Formula, System, Theory, Remark, Result
HF on hydroxylated bixbyite Y2O3(111) with 3.1 bridging OH per nm², "coverage 0.52 per nm², intact", RPBE-D3//r2SCAN+rVV10, "not checked against measurements; at best metastable, as a reacted form is lower in r2SCAN+rVV10; a bond of the surface opens", adsorption energy E_ads (negative = exothermic) -0.51 eV
"freestanding (011)-oriented ZrO2 thin film 12 cation layers thick, cut from the ferroelectric orthorhombic Pca2_1 phase", "polar axis c, 1×2 cell, with 1 × (O²⁻ added on the positive face and O²⁻ taken off on the negative face) per 76 Å² cell", r2SCAN on r2SCAN+rVV10 geometries, "not checked against measurements; rough, as the bare film leaves this phase", "energy of the modified slab minus that of the bare slab, per pair of charges added to the faces 1.716 eV"
dissociation of adsorbed O2 into 2 O adatoms on Rh(111) at an acetylacetonate coverage of 1.3 nm⁻², "1.57 nm² cell, acac: acetylacetonate", r2SCAN+rVV10//rev-vdW-DF2, not checked against measurements; the slab's lower magnetic state isn't used, ΔE_rxn (species adsorbed separately) -2.82 eV
fully strained (unrelaxed in-plane) epitaxial Zn layer on Ru(0001), -, RPBE, the same calculation in r2SCAN+rVV10 missed its lab check on wetting, "film growth energy per atom for ML 1 with unstrained bulk metal as the reference (negative sign = wetting) -0.72 eV; formation energy per atom of monolayer 2 relative to the unstrained bulk metal -0.12 eV; formation energy per atom of monolayer 3 relative to the unstrained bulk metal -0.05 eV; change in surface free energy from the first ML at 0 K, with the metal chemical potential set to the bulk metal -1.77 J m-2; monolayer binding energy per adatom, relative to atoms in vacuum, for the first ML (> 0 if bound) 1.46 eV; overlayer-to-subsurface energy difference per atom, E_sub − E_surf, for the first ML capped by one substrate layer 0.90 eV"
"surface-bound SiH3F on PtSi (011) in the b < a < c axis setting, Si-terminated", -, r2SCAN+rVV10//rev-vdW-DF2, the same calculation in rev-vdW-DF2 missed its lab check on binding energies, adsorption free energy in the harmonic approximation at 200 °C and 10 Pa 0.76 eV; adsorption free energy in the harmonic approximation at 300 °C and 10 Pa 0.96 eV; adsorption free energy in the harmonic approximation at 400 °C and 10 Pa 1.16 eV
(101) surface of α-cristobalite SiO2 with 4.9 Si–H bonds per nm², "reaction Si-H* + BuSH → Si-SBu* + H2 (BuSH = butanethiol), 1.63 nm² cell, gas at 10 Pa", transition-state theory on ωB97M-V//r2SCAN+rVV10, r2SCAN+rVV10 missed its lab check on sticking probabilities, "Arrhenius Ea of the reaction from the adsorbed state at 250 °C 2.17 eV; log10 of the rate constant from the adsorbed state in s⁻¹ at 250 °C -9.2; decadic logarithm of the reverse reaction rate constant, k in s⁻¹, at 250 °C -16.2; log10 γ (γ = reaction probability per collision) at 250 °C -22.4"
isolated Na atom dissolved in compacted a-SiO2, Fermi level at mid-gap, HSE06 on r2SCAN geometries, not checked against measurements; the glass is a bond-switching model, most stable charge state 1 e
the reaction CH* → C* + H* on N-terminated ε-TaN(10-11), -, RPBE//rev-vdW-DF2, -, activation barrier relative to the adsorbed reactant 1.98 eV
"hydroxylated monoclinic HfO2(-111), with 2.3 terminal OH and 2.3 bridging OH per nm²", "surface O atom (bonded to Hf, and to Hf of the adsorbate; accepting an H bond from O; level with the adsorbate-free surface's top heavy atom) beside the adsorbed product of the step O-Hf(C5H5)(NMe2)2* + H2O → O-Hf(C5H5)(NMe2)(OH)* + HNMe2 (earlier: HfCp(NMe2)3 binds at O-H and loses NMe2 as HNMe2), coverage 0.76 per nm²", r2SCAN on r2SCAN+rVV10 geometries, the product may have lower forms, "ground-state QTAIM charge of O -1.24 e; Bader charge on O in the core-hole state, including the charge of the hole -0.76 e"
two-atom system of uncharged Cl and Ru in free space, "lowest electronic state found, relative to the separate atoms", scalar-relativistic CCSD(T), not checked against measurements, pair interaction energy at an interatomic distance of 0.8 Å 291.6 eV; pair interaction energy at an interatomic distance of 0.9 Å 175.3 eV; pair interaction energy at an interatomic distance of 1 Å 106.6 eV; pair interaction energy at an interatomic distance of 1.1 Å 65.53 eV; pair interaction energy at an interatomic distance of 1.2 Å 40.70 eV; pair interaction energy at an interatomic distance of 1.3 Å 25.01 eV
clean TiN(100), "surface N atom (bonded to 5 Ti, and to Si of the adsorbate; 0.3 Å above the adsorbate-free surface's top heavy atom) beside the adsorbed product of the step SiMe3Cl → SiMe3* + Cl*, coverage 0.86 per nm²", r2SCAN+rVV10, the product may have lower forms, minimum N–Ti bond length 2.24 Å; largest bond length d(N–Ti) 2.39 Å; N(surface)-Si(adsorbate) bond distance 1.76 Å
a-InGaZnO4, "O atom (bonded to 2 Ga and 1 Zn; 1.68 Å from the defect) at interstitial H (charge -1; as a hydroxyl; nearest metals Zn at 2.6 Å, Ga at 2.7 Å, In at 2.7 Å, Zn at 2.8 Å and Ga at 2.8 Å)", LAK on r2SCAN geometries, "such values missed their lab check; a learned potential made the glass; metals trap two of the electrons, and in HSE06 such forms are almost never as stable as charge +1", electric quadrupole coupling constant C_Q of the O-17 nucleus 3.76 MHz
reaction Cu(hfac)2(g) + 2 [Al(N(CH3)2)3]2(g) + 4 H2(g) → CuAl2(s) + 2 Al(N(CH3)2)2(hfac)(g) + 8 HN(CH3)2(g), hfac: hexafluoroacetylacetonate, ωB97M(2) with measured sublimation enthalpies and rev-vdW-DF2's formation energy of the solid, the same calculation in ωB97M-V missed its lab check, ΔHr at 298 K 1.66 eV
bare Cu(111), "H2O adsorbed on a full inhibitor layer of aniline (bound by aniline → C6H6N* + ½ H2; 5.4 per nm²), 1.48 nm² cell, gas at 10 Pa", transition-state theory on optB88-vdW//r2SCAN+rVV10, r2SCAN+rVV10 missed its lab check on layers' densities and losses; the reference surface relaxed to a lower form, "log₁₀ of the equilibrium fractional surface coverage of the undissociated molecule at 250 °C, reactions excluded -12.4"
Ni(Me-amd)2 adsorbed on Ni/Si-terminated NiSi(111), "Me-amd: N,N'-dimethylacetamidinate", optB88-vdW//rev-vdW-DF2, the same calculation in rev-vdW-DF2 missed its lab check, "E_ads (negative if bound) -4.96 eV; formation energy (reference phases: Ni(s), CH4(g), NH3(g), H2(g)) 5.25 eV"
the gas-phase reaction AlPhCl2 → AlCl2 + Ph, -, a collision-limit estimate on ωB97M(2)//PBE0-D3(BJ), not checked against measurements, log10 of the upper-bound first-order rate constant (s⁻¹) in the high-pressure limit at 200 °C -24.6; log10 of the upper-bound first-order rate constant (s⁻¹) in the high-pressure limit at 300 °C -16.9; log10 of the upper-bound first-order rate constant (s⁻¹) in the high-pressure limit at 400 °C -11.5